Calculations on InGaZnO₄ (space group R3m) with 6.25% Sn substitution on the Ga sublattice (7.7×10²⁰ cm⁻³) (non-SOC calculation, crystal with distinct Ga and Zn layers, ordered array of charge-neutral dopants, undoped lattice constants from r2SCAN) with LAK on r²SCAN geometries (remark: not checked against measurements) yield an E_F − E_C (rigid-band approximation, undoped host at the same electron concentration) of 0.971 eV and a rigid-band DOS at E_F of the host at the same n-type carrier concentration of 1.5e+21 per eV per cm³.
With RPBE on rescaled r²SCAN geometries, we obtain for an unsupported 0.72-nm-thick nanosheet with (110) faces, made of scandium trialuminide in Pm3̄m (5 atomic layers, Al-terminated on both sides, ordered N adlayer of 4.2 atoms/nm² on the top surface) a Fermi-level DOS normalized per conductor atom of 0.651 states/(eV atom).
Calculations on the gas-phase ion-pair formation e⁻ + PtCl(CO) → Pt(CO)⁺ + Cl⁻ + e⁻ with B2GP-PLYP-D3(BJ)//ωB97X-D3(BJ) (remark: not checked against measurements) yield an E_th (thermochemical, 0 K) of 8.82 eV.
Calculations on Bi on Ga's site in β-Ga2O3 in C2/m (on the 4i site with 6 O neighbours at a mean 2.00 Å) with DD-RSH-CAM (remark: spin-orbit coupling matters here, and is left out; the host's gap may be too wide) yield a (+2/0) thermodynamic transition level above the valence band edge of 3.19 eV and a (+2/0) thermodynamic transition level below the conduction band edge of 2.55 eV.
Calculations on gaseous CrOCl2 (name: dichlorooxochromium) with ωB97M-V//ωB97X-D3(BJ) yield an anion relaxation energy (E_relaxed − E_neutral geometry) of -0.45 eV.
With HSE06 on r²SCAN geometries, we obtain for C on Si's site at the perfect screw dislocation in Si in Fd-3m (Burgers vector 1/2⟨110⟩, line along ⟨110⟩, core structure: glide set, reconstructed with a double period, one defect per 15.4 Å of line) (remark: not checked against measurements) a ground-state charge of the core-segregated defect with E_F at the middle of the band gap of 0.00 e and a stable q (bulk site, E_F − E_V = E_g/2) of 0.00 e.
Calculations on the Ni vacancy on Ni/Si-terminated δ-Ni2Si(101) (bulk-terminated, minimum-surface-energy termination) with RPBE + transition-state theory with r²SCAN vibrations (remark: the same calculation in r2SCAN missed its lab check on pure metals' adatoms) yield a log10 D_defect (cm²/s) at 300 °C, ⊥ [010] of -12.6, a log10 of the surface mass-transport diffusivity δD (cm³/s) at 100 °C across [010], stoichiometric crystal of -32.0, a log10 of the surface mass-transport diffusivity δD (cm³/s) at 300 °C across [010], stoichiometric crystal of -23.7 and a log10 of the surface mass-transport diffusivity δD (cm³/s) at 400 °C across [010], stoichiometric crystal of -21.3.
Calculations on the surface reaction Ta(NH₂)Br₄* → TaBr₄* + NH₂* on the N termination of ε-phase TaN(101̄1) with harmonic transition-state theory on r²SCAN+rVV10//rev-vdW-DF2 (remark: the same calculation in rev-vdW-DF2 missed its lab check on barriers; only an estimate, as no saddle converged; a reactant or product has no intact minimum) yield a log10 k_b (s⁻¹ per site, unit coverages) at 300 °C of -4.3.
Calculations on the reaction O-SiMe3* + ZrCl4 → O-ZrCl3* + SiMe3Cl (inhibitor's displacement; following O-H* + SiMe3(NMe2) → O-SiMe3* + HNMe2; the grafted Si is bonded to one O of the surface) on low-cristobalite SiO₂(101) with 4.9 single silanol groups per square nanometre (surface supercell of 1.63 nm²) with transition-state theory on rev-vdW-DF2//r²SCAN+rVV10 (remark: not checked against measurements; a higher saddle may lie on the way) yield a log10 of the rate coefficient in s⁻¹ for crossing the barrier out of the adsorbed state at 300 °C of -3.6 and a log10 of the rate coefficient in s⁻¹ for crossing the barrier out of the adsorbed state at 400 °C of -1.5.
With harmonic transition-state theory on RPBE//rev-vdW-DF2, we obtain for the reaction C2* → 2 C* on Mo(110) precovered with 10.7 O per nm² (A = 1.12 nm²) (remark: the layer has a lower arrangement that the search missed; the layer rearranges into a higher form than its reference, and a lower one may exist) a log10 k_b (s⁻¹ per site, unit coverages) at 300 °C of -7.0.
With harmonic transition-state theory on r²SCAN+rVV10//rev-vdW-DF2, we obtain for the reaction HMe-amd* → Me-amd* + H* on Co/Si-terminated CoSi(100) (HMe-amd: N,N'-dimethylacetamidine, Me-amd: N,N'-dimethylacetamidinate) (remark: the same calculation in rev-vdW-DF2 missed its lab check on barriers; the slab's lower magnetic state isn't used) a lg(k_fwd/s⁻¹) at 200 °C of 8.5, a lg(k_fwd/s⁻¹) at 300 °C of 9.5, a lg(k_fwd/s⁻¹) at 400 °C of 10.2, a log10 k_b (s⁻¹ per site, unit coverages) at 300 °C of 3.6 and a log10 of the reactive uptake coefficient per gas-surface collision at T = 300 °C of 0.0.
With r²SCAN+rVV10, we obtain for a coherent epitaxial W film on Ta(100) a pseudomorphic strain of the layer relative to its own body-centred cubic (100) plane (positive when stretched) of 4.2 %.